1. fluorinated rutile SnO2(110), with 9.3 F per nm², reaction Sn* + 4 F* + SiBr4(g) → Sn vacancy + SnF3Br(g) + SiFBr3(g) at a top Sn atom (originally bonded to 5 O and 1 F), 1.29 nm² cell: ωB97M-V//r2SCAN+rVV10 (remark: r2SCAN+rVV10 missed its lab check on which materials etch; sensitive to the slab's thickness) overall reaction energy per atom removed 4.82 eV
2. Mo3Al in Pm-3n, dissolved La, rich limits set by the pure elements or spontaneous vacancies, ignoring other compounds: PBEsol on r2SCAN geometries (remark: the same calculation in r2SCAN missed its lab check) equilibrium activation energy of diffusion by Mo vacancies, from its most stable site (Mo-rich) 5.71 eV, equilibrium activation energy of diffusion by Mo vacancies, from its most stable site (Al-rich) 5.39 eV
3. a free-standing (211) film of 5 cation layers cut from antipolar orthorhombic (Pbca) HfO2, indexed on a 10.0 × 5.2 × 5.0 Å cell, with 3 HF taken up on each face per 89 Å² cell: r2SCAN on r2SCAN+rVV10 geometries (remark: not checked against measurements) surface energy (mean of both faces, relative to the crystal and free HF at 0 K) 0.25 J/m², energy relative to the bulk monoclinic (P21/c) phase and free HF at 0 K 113.0 meV per cation, energy of the crystal that it was cut from relative to the bulk monoclinic (P21/c) phase 44.1 meV per cation, energy change from the bare film (per HF taken up, negative if favorable) -2.103 eV
4. molybdenum in Im-3m, decohesion at a (100) layer of interstitial fluorine atoms, 1 F per 4 primitive in-plane unit cells (planar density 2.52 × 10¹⁴ cm⁻²), electrically neutral cell, fracture plane between layers initially 1.58 Å apart: r²SCAN (remark: r2SCAN probably overstates the clean faces' magnetism) rigid separation energy (rigidly separated, far apart) 5.333 J/m²